ferroelectric orthorhombic HfO2, (O_i + H_i) complex, charge -3, C1 symmetry, local vibrational mode: the highest of 4 | r2SCAN meta-GGA | KE(defect H)/KE(mode) 0.98
amorphous Ga-Zn oxide (Ga:Zn = 1:5), O atom (bonded to 1 Ga and 2 Zn; 3.18 Å from the defect) at an O vacancy holding one H (charge +1; as H on metal; the missing O was bonded to 4 Zn; nearest metals Zn at 1.9 Å, Zn at 2.0 Å, Zn at 2.0 Å, Zn at 2.4 Å and Zn at 3.1 Å) | LAK on r²SCAN geometries (remark: such values missed their lab check; a learned potential made the glass) | C_Q(¹⁷O) 4.22 MHz
Ta(NtBu)(NEt2)3 adsorbed on bare GaAs(110), coverage 0.55 per nm², intact | r²SCAN+rVV10 | net charge of the adsorbed species by Bader partitioning 0.06 e | adsorbate-induced shift of the vacuum level -1.18 eV
amorphous multicomponent oxide with In, Ga and Zn cations in a mole ratio of 2:3:1, Ga atom (bonded to 5 O; 3.97 Å from the defect) at interstitial H (charge +1; as a hydroxyl; nearest metals Ga at 2.5 Å, Zn at 2.6 Å, Zn at 2.8 Å, In at 2.9 Å and In at 2.9 Å) | LAK on r²SCAN geometries (remark: such values missed their lab check; a learned potential made the glass; the sign means little, as η is near 1) | ⁷¹Ga C_Q 17.9 MHz
amorphous In-Zn-O with In:Zn = 5:1, O atom (bonded to 3 In and 1 Zn at 1.92 to 2.20 Å), defect-free, quenched sample 6 | LAK on r²SCAN geometries (remark: such values missed their lab check; a learned potential made the glass) | C_Q(¹⁷O) 2.03 MHz
bare Al(111), ordered monolayer of the alcohol C12H26O (R-OH → RO* + ½ H2, R = dodecyl) | rev-vdW-DF2 (remark: this kind of calculation missed its lab check) | surface coverage that minimizes the energy per molecule (out of 3.63, 4.15 and 4.84) 4.15 molecules/nm²
gas-phase dissociative ionization e⁻ + CoCl2(NCMe) → CoCl2 + MeCN⁺ + 2 e⁻, NCMe: acetonitrile | CCSD(T)//ωB97X-D3(BJ) (remark: not checked against measurements) | thermodynamic threshold (T = 0 K) 13.07 eV
bond cleavage in HCOOH* to yield CHOH* and O* on Ru(10-15) with an acetylacetonate adlayer of 1.8 ligands nm⁻², 1.69 nm² cell, acac: acetylacetonate | rev-vdW-DF2 (remark: not checked against measurements) | reaction energy with each species adsorbed separately -0.65 eV
α-quartz SiO2 in P3221, C on O's site next to Ge on Si's site, in its lowest form at each charge | DD-r²SCAN (remark: the supercell may bias an open shell's anisotropy; not checked against measurements) | biaxial strain coefficient of the formation energy ((001) plane, tensile strain positive) in charge state -1, Fermi energy at the valence-band maximum -63 meV/% | dE_f/dε for uniaxial stress ∥ [100] (ε > 0 in tension, q = -1, EF = E_VBM, min. over orientations) -50 meV/% | formation energy change per unit tensile strain under [100] uniaxial stress, highest value over orientations, q = -1, EF at the valence band maximum -15 meV/%
a free-standing (100) film of 8 cation layers cut from rock salt (Fm-3m) ZnO, 2×2 cell, with 2 HF taken up on each face per 36 Å² cell | r²SCAN+rVV10 (remark: not checked against measurements) | surface stress fxx (x along the 6.02 Å cell edge, tensile > 0) 0.81 N/m | surface stress perpendicular to the 6.02 Å cell edge (tensile positive) 0.80 N/m | magnitude of the shear component of the surface stress along the 6.02 Å axis 0.00 N/m
fluorinated (-111) surface of monoclinic ZrO2 with 18.0 F atoms per nm², reaction Zr* + 4 F* + 4 H2(g) → Zr vacancy + ZrH4(g) + 4 HF(g) at a top Zr atom (originally bonded to 6 F; already out on the surface, 6.4 Å from its lattice site), in a rebuilt form of the surface, 1.33 nm² cell | RPBE//r²SCAN+rVV10 (remark: r2SCAN+rVV10 missed its lab check on which materials etch; the surface has many rebuilt forms, and lower ones may exist; the surface is metastable, as it has a lower form) | overall reaction energy per removed atom 10.02 eV
gaseous S(NEtMe)2, name: bis(ethylmethylamido)sulfur | B2GP-PLYP-D3(BJ)//ωB97X-D3(BJ) (remark: not checked against measurements) | vertical ionization potential 8.04 eV | adiabatic ionization potential 7.02 eV
individual indium atom adsorbed on Si(111) whose outermost atoms are each terminated by one hydrogen atom | transition-state theory on PBEsol with r²SCAN+rVV10's prefactor (remark: the same calculation in r2SCAN+rVV10 missed its lab check on barriers) | single-path hopping rate in the most favourable direction at 25 °C 8.9e+09 s⁻¹ | single-path hopping rate in the most favourable direction at 100 °C 2.2e+10 s⁻¹
Hf0.5Zr0.5O2 (orthorhombic, (100) orientation) on SiO2 (amorphous), Hf atom (bonded to 1 N at 2.00 Å and 5 O at 2.00 to 2.31 Å; bonded to the added N; 0.6 Å into the orthorhombic Hf0.5Zr0.5O2 from the interface) at an O vacancy with added N (charge -1; 0.8 Å into the orthorhombic Hf0.5Zr0.5O2 from the interface) in a stack | PBEsol ΔSCF on HSE06 geometries (remark: atoms' shifts narrowly missed their lab check; one small model of the interface; the alloy is an ordered stand-in; the frozen core made Hf's shifts 21% too large in test molecules) | hafnium 4f binding-energy shift relative to the mean line inside defect-free orthorhombic Hf0.5Zr0.5O2 -0.63 eV | initial-state ΔEB of Hf 4f relative to the mean line in orthorhombic Hf0.5Zr0.5O2 without the defect -0.64 eV | Hf 4f final-state shift relative to the mean line of the defect-free orthorhombic Hf0.5Zr0.5O2 interior 0.01 eV
NbSi2 in P6222, C trapped at a vacancy of Si, C next to 3 Si, including the vacancy's formation, C taken from CH4 with release of H2, removed Si referred to the pure element | r²SCAN+rVV10 on rescaled r²SCAN geometries (remark: not checked against measurements) | solution energy E_sol excluding zero-point energy 4.68 eV | solution energy with zero-point vibrational energy (ZPVE) evaluated at the r2SCAN level 4.11 eV
cubic Y2O3 in #206, V_Y, on the Y site with 6 O neighbours at a mean 2.28 Å, net spin 3 μB at charge +2 and 2 μB at charge +1 | HISS (remark: the spin is unsure; such barriers missed their lab check, and real ones can be far lower) | Marcus-theory energy barrier to electron capture, initial charge +2 2.38 eV
4H-SiC, (F_i + Ti_Si) complex, in its lowest form at each charge | DD-r²SCAN (remark: its two charges lie on unlike sites or axes; not checked against measurements) | transition level (+/-) above Ev 1.32 eV | pressure coefficient of ε(+1/-1) − EV -3 meV/GPa | pressure derivative of the (+1/-1) level depth below the conduction-band minimum 6 meV/GPa
GaP, Rh_Ga, net spin 0 μB at charge +2 and 1 μB at charge +1 | HISS (remark: such values missed their lab check) | vertical transition energy for radiative electron capture, initial charge state +2 2.25 eV | vertical hole photoionization energy of the defect in charge state +2 0.30 eV
rutile SnO2 in #136, Hg_Sn, net spin 1 μB at charge +1 and 2 μB at charge 0 | r2SCAN meta-GGA (remark: one charge would lose its carrier to a band; the carrier changes its orbital on the way; from an extrapolated curve; such barriers missed their lab check, and real ones can be far lower) | Marcus-theory energy barrier to electron capture, initial charge +1 0.43 eV | classical h⁺ capture barrier (CCD curve crossing, q_initial = 0) 0.17 eV | Marcus activation energy for hole capture by the defect in charge state 0 0.18 eV
single Au adatom on the Mg(0001) surface | r²SCAN+rVV10 (remark: this method missed its lab check on metal adatoms) | adatom binding energy relative to the free atom (negative = bound) -3.706 eV
β-Ga2O3 in C2/m, Hf on Ga's site next to a vacancy of Ga, charge 0, spin 1, on the Ga site with 4 O at a mean 1.84 Å and the Ga site with 4 O at a mean 1.84 Å, about C2h symmetry | DD-PBE0 on HSE06 geometries | total spin-up minus spin-down population of the Ga atoms -0.03 electrons | total spin-up minus spin-down population of the Hf atoms 0.00 electrons | total spin-up minus spin-down population of the O atoms 2.03 electrons
diffusion of P in bulk bcc Mo | DFT (PBEsol) (remark: the same calculation in r2SCAN missed its lab check) | Qd, including any defect formation 3.90 eV
hydroxylated (0001) surface of α-Al2O3 at a bridging OH coverage of 15.3 nm⁻², band of the Hf-Cl stretch of Cl bonded to Hf (one mode per cell) at the reacting site before the step O-H* + (O)2HfCl2* → (O)3HfCl* + HCl (earlier: HfCl4 binds at O-H and loses Cl as HCl, then the grafted group loses Cl as HCl to another O-H), 1.4 nm² cell | r²SCAN+rVV10 (remark: less sure, as it couples to atoms that were held) | weight of the assigned motion in the band 73 %
N on O's site near the interface of SiO2 on the polar faces of Al0.25Ga0.75N, 1.1 Å into the amorphous SiO2 from interface 1, the metal face, (0001), of Al0.25Ga0.75N against SiO2, at a site bonded to 1 Al + 1 Si | HSE06 hybrid DFT (remark: one site in one model; this method missed its lab check) | isotropic hyperfine coupling constant A_iso of the 14N nucleus with the most spin density, charge state 0 25.7 MHz
baddeleyite (ZrO2), S_O, charge -1, spin 1/2, on the O site with 3 Zr at a mean 2.09 Å, about C1 symmetry, nucleus: Zr with 7 O at 2.07 to 2.28 Å, 3.17 Å from the atom with the most spin | PBEsol on HSE06 geometries (remark: not checked against measurements) | CQ(⁹¹Zr) -9.81 MHz
sub-surface interstitial H below Ni(100) in its ferromagnetic state, 1.8 H atoms/nm², most stable site 2.15 to 4.3 Å deep | rev-vdW-DF2 | E_abs = E(host + H) − E(host) − ½ E(H2, gas) 0.10 eV
BN in #194, layered hexagonal structure, in shear on (0001) along [1-100], other stresses relaxed | r²SCAN+rVV10 | true shear stress at a shear strain of 8.8% 0.36 GPa | true shear stress at a shear strain of 9.6% 0.34 GPa | true shear stress at a shear strain of 10.5% 0.29 GPa
β-Si3N4(0001) with 6.0 NH2/nm² and 6.0 NH/nm², gain peak (mostly the symmetric C-H stretch of CH2 bonded to C and Ru) in the infrared difference spectrum (after less before, reacting groups only, field normal to the surface, 20 cm-1 line width) of the step Ru(dmbd)(CO)3 → Ru(dmbd)(CO)2* + CO (dmbd = 2,3-dimethylbutadiene), 1.5 nm² cell | r²SCAN+rVV10 (remark: not checked against measurements; the product may have lower forms) | infrared intensity per cell of a single line as high as the gain peak 27 km/mol
gas-phase insertion MoCp2Cl2 + SiCl2 → Mo(SiCl3)Cp2Cl | ωB97X-D3(BJ) (remark: spin-contaminated) | entropy change from separated reactants to the transition state on the singlet potential energy surface at 298 K and 1 bar -195.1 J/(mol K) | ZPVE term in the enthalpy barrier for the singlet channel with respect to infinitely separated reactants 1.6 kJ/mol
luzonite-type Ga0.75Al0.25As, Re_Al, an ordered alloy | DD-RSH-CAM | ZPL energy for electron capture by the +1 charge state 1.48 eV | structural relaxation energy after a defect of charge +1 captures an electron 0.09 eV | luminescence band maximum for radiative capture of an electron by the defect with charge +1 1.39 eV | emission linewidth at 300 K for electron capture by the +1 charge state 0.16 eV
an extra B atom in amorphous Ta36Si14N50, relaxed from the largest voids, mean over sites | r2SCAN meta-GGA (remark: not checked against measurements; a learned potential made the glass; the glass settled further at some sites; an estimate, as the glass settled further at some sites) | solution energy relative to bulk B 0.03 eV
hexagonal La2O3 in P-3m1, Sr on La's site next to Zr on La's site, in its lowest form at each charge | r2SCAN meta-GGA (remark: not checked against measurements) | relaxation volume ΔV_rel of the 0 charge state -6.1 Å3 | strain derivative of the formation energy in charge state 0 under tensile biaxial strain in the (001) plane 97 meV/% | strain derivative of the defect formation energy for uniaxial stress along [100] (tensile strain positive), charge state 0, minimum over defect orientations -18 meV/% | strain derivative of the defect formation energy for uniaxial stress along [100] (tensile strain positive), charge state 0, maximum over defect orientations 37 meV/%